When a Ga atom (bonded to 5 O at 1.87 to 2.34 Å) in InGaZnO4 in the amorphous state (defect-free, quenched sample 5) is calculated with HSE06 on r2SCAN geometries (remark: such values missed their lab check; a learned potential made the glass), the ⁷¹Ga C_Q is 24.1 MHz.